Computed values

Within r²SCAN+rVV10, Co2Ge (Pnma) is found to have an electronic density of states near the Fermi level (within about 0.4 eV) of 0.737 states/eV per atom, a spin polarization near EF of -44.44 % and a maximum spin magnetic moment on a single atom of 1.203 μB.

Ga2AlN2Sb (P3m1) was studied in r²SCAN+D3(BJ), where its electronic density of states near the Fermi level (within about 0.4 eV) equals 0.182 states/eV per atom.

Ti2VMoSi8 (C222) (+2.25% shear strain between [100] and [001]) was studied in r²SCAN, where its electronic density of states near the Fermi level (within about 0.4 eV) equals 0.347 states/eV per atom.

CdSnCu2S4 (C2) was studied in r²SCAN+D3(BJ), where its electronic density of states near the Fermi level (within about 0.4 eV) equals 0.395 states/eV per atom.

Within BLYP, K3BiNb2O9 (P4mm) (+3.6% biaxial strain in the (001) plane) is found to have an electronic density of states near the Fermi level (within about 0.4 eV) of 0.206 states/eV per atom.

Co3Ni2Si10 (R-3m) was studied in r²SCAN+rVV10, where its electronic density of states near the Fermi level (within about 0.4 eV) equals 0.211 states/eV per atom.

Mo3ReS8 (Pmm2) (-3% biaxial strain in the (010) plane) was studied in GFN1-xTB (tight binding) (remark: doubtful: it relaxed to a cell whose proportions differ from the given one's by over 8%), where its electronic density of states near the Fermi level (within about 0.4 eV) equals 0.253 states/eV per atom, its E_strained − E_unstrained equals 18.70 meV/atom and its average in-plane stress (tensile positive) equals -5.771 GPa.

Within r²SCAN+rVV10, W2GeSiO8 (Cmm2) is found to have an electronic density of states near the Fermi level (within about 0.4 eV) of 0.258 states/eV per atom.

Ba3TaTi2O9 (P4/mmm) (+3% uniaxial strain along [110]) was studied in r²SCAN (remark: doubtful), where its electronic density of states near the Fermi level (within about 0.4 eV) equals 0.202 states/eV per atom.

Zr3NbTi4Si8 (Pmm2) (+1.6% biaxial strain in the (001) plane) was studied in r²SCAN, where its electronic density of states near the Fermi level (within about 0.4 eV) equals 0.522 states/eV per atom.

alpha-sodium iridate was studied in GGA-PBEsol, where its electronic density of states near the Fermi level (within about 0.4 eV) equals 0.484 states/eV per atom, its spin polarization near EF equals -38.61 % and its maximum spin magnetic moment on a single atom equals 0.598 μB. In experiments on it, the ordered moment is 0.22 μB (for Ir, zigzag order, neutron diffraction).

Within WC, CuSeS (Pca21) (+2% biaxial strain in the (001) plane) is found to have an electronic density of states near the Fermi level (within about 0.4 eV) of 0.576 states/eV per atom, an E_strained − E_unstrained of 6.171 meV/atom and an average in-plane stress (tensile positive) of 2.606 GPa.

AuCu5Sn6 (P-3m1) (-1.5% uniaxial strain along [0001]) was studied in r²SCAN, where its electronic density of states near the Fermi level (within about 0.4 eV) equals 0.307 states/eV per atom, its E_strained − E_unstrained equals 2.069 meV/atom and its axial stress under uniaxial loading (tensile positive) equals -2.192 GPa.

HfTi7Si8 (Fmmm) (+3% biaxial strain in the (100) plane) was studied in AM05, where its electronic density of states near the Fermi level (within about 0.4 eV) equals 0.635 states/eV per atom.

Within GGA-PBE, Pb3Ge13 (P3m1) (+2.25% shear strain between [1-100] and [0001]) is found to have an electronic density of states near the Fermi level (within about 0.4 eV) of 0.183 states/eV per atom, an E_strained − E_unstrained of 0.975 meV/atom and a shear stress τ of 0.506 GPa.

Within WC, Ti2GaAl (Pmm2) (+1.5% uniaxial strain along [100]) is found to have an electronic density of states near the Fermi level (within about 0.4 eV) of 0.772 states/eV per atom.

TaV3O8 (Amm2) (+1% uniaxial strain along [010]) was studied in GGA-PBEsol, where its electronic density of states near the Fermi level (within about 0.4 eV) equals 0.402 states/eV per atom, its spin polarization near EF equals 79.24 %, its maximum spin magnetic moment on a single atom equals 1.618 μB, its E_strained − E_unstrained equals 0.529 meV/atom and its axial stress under uniaxial loading (tensile positive) equals 1.461 GPa.

Within PBE+D3(BJ), Sn2S3Te (P3m1) (-1.2% biaxial strain in the (0001) plane) is found to have an electronic density of states near the Fermi level (within about 0.4 eV) of 0.284 states/eV per atom, an E_strained − E_unstrained of 2.567 meV/atom and an average in-plane stress (tensile positive) of -1.409 GPa.

CrVO4-type vanadium(III) orthophosphate (Cmcm) was studied in GGA-PBEsol (remark: not the ground state; doubtful), where its electronic density of states near the Fermi level (within about 0.4 eV) equals 0.451 states/eV per atom and its spin polarization near EF equals 99.96 %.

Within GGA-PBEsol, HfTa4NbC6 (P3m1) is found to have an electronic density of states near the Fermi level (within about 0.4 eV) of 0.302 states/eV per atom.

Within GGA-PBEsol, Pb3SnRu2O9 (P4/mmm) is found to have an electronic density of states near the Fermi level (within about 0.4 eV) of 0.370 states/eV per atom, a spin polarization near EF of -17.30 % and a maximum spin magnetic moment on a single atom of 0.960 μB.

Ni4Ag5Sn3 (P3m1) was studied in GGA-PBEsol, where its electronic density of states near the Fermi level (within about 0.4 eV) equals 0.528 states/eV per atom.

Within GGA-PBE, Hf2MoMnAl2 (Amm2) (+1% biaxial strain in the (010) plane) is found to have an electronic density of states near the Fermi level (within about 0.4 eV) of 0.841 states/eV per atom, a spin polarization near EF of -3.41 %, a maximum spin magnetic moment on a single atom of 2.543 μB, an E_strained − E_unstrained of 2.684 meV/atom and an average in-plane stress (tensile positive) of 2.605 GPa.

Within GGA-PBEsol, Ag2CuAl9 (P4/mmm) (+0.8% biaxial strain in the (001) plane) is found to have an electronic density of states near the Fermi level (within about 0.4 eV) of 0.362 states/eV per atom, an E_strained − E_unstrained of 1.312 meV/atom and an average in-plane stress (tensile positive) of 1.245 GPa.

HfTaAlC (P-3m1) (P-3m1 order with 0% unlike pairs) was studied in r²SCAN, where its electronic density of states near the Fermi level (within about 0.4 eV) equals 0.303 states/eV per atom.

ZrMoTi2O8 (C222) was studied in LAK, where its electronic density of states near the Fermi level (within about 0.4 eV) equals 0.274 states/eV per atom, its spin polarization near EF equals 91.38 % and its maximum spin magnetic moment on a single atom equals 1.554 μB.

Within revPBE, TaNb2N3 (C2/m) is found to have an electronic density of states near the Fermi level (within about 0.4 eV) of 0.418 states/eV per atom.

Mg2Cu (P6222) was studied in PW91, where its electronic density of states near the Fermi level (within about 0.4 eV) equals 0.320 states/eV per atom.

WReS2Se2 (Pm) was studied in GGA-PBE, where its electronic density of states near the Fermi level (within about 0.4 eV) equals 0.178 states/eV per atom.

Within LAK, SnPbSi (Pm) is found to have an electronic density of states near the Fermi level (within about 0.4 eV) of 0.119 states/eV per atom.

Ti4ZrSe10 (P-3m1) was studied in PBE+D3(BJ), where its electronic density of states near the Fermi level (within about 0.4 eV) equals 0.314 states/eV per atom.

Within PBE+D3(BJ), TiSn2PtS8 (P2/m) is found to have an electronic density of states near the Fermi level (within about 0.4 eV) of 0.168 states/eV per atom.